Computed values

optB86b-vdW on r²SCAN geometries run on tantalum [Im-3m, no. 229], beryllium interstitial migration (remark: the same calculation in r2SCAN missed its lab check) finished: energy of the highest saddle above the substitutional guest = 1.82 eV
r2SCAN run on tungsten [Pm-3n, no. 223], rhodium interstitial migration (remark: this method missed its lab check) finished: energy of the highest saddle above the substitutional guest = 7.27 eV